{"formula": "Br2ITl3 (110) surface", "sg": "No. 123", "xc": "r²SCAN+rVV10", "ionisation energy I at the semilocal level [eV]": 5.72, "electron affinity (semilocal DFT) [eV]": 3.60}
{"formula": "BaCeN2", "sg": "No. 194", "xc": "r²SCAN+rVV10", "ΔH_f [eV per atom]": -1.34}
{"formula": "Pd13Zr7", "sg": "No. 12", "xc": "DFT-r2SCAN", "ΔH_f [eV per atom]": -0.76}
{"formula": "InPS4", "sg": "No. 12", "measured": "InPS4 (tetragonal, I-4): density = 3.177 g/cm³ (calculated from X-ray cell)", "xc": "r²SCAN+rVV10", "crystallographic density D_x [g cm⁻³]": 3.33, "E_hull (compound itself excluded from the hull) [meV per atom]": 13, "E_coh per atom [eV per atom]": 3.56}
{"formula": "Li3NbSe4", "sg": "No. 215", "xc": "r²SCAN+rVV10", "V/N [A^3/atom]": 29.5}
{"formula": "Si: the Si(001) surface with 3 Si added, structure 8a8bb6", "xc": "Our DFT code (PBEsol)", "relative energy (starting structure = 0) [eV]": 0.21}
{"formula": "AlInS3", "sg": "No. 36", "xc": "r²SCAN+rVV10", "net magnetization [μB per atom]": 0.00}
{"formula": "Al10Ga20In6N36 containing magnesium as an impurity", "xc": "VASP (HSE06 on PBE+U geometries)", "trap level above the valence band edge [eV]": 0.1943, "log10 of the hole-capture rate coefficient [cm³/s]": -5.35, "emitted photon energy hν [eV]": 2.36, "coefficient of radiative electron capture [10⁻¹³ cm³/s]": 0.516}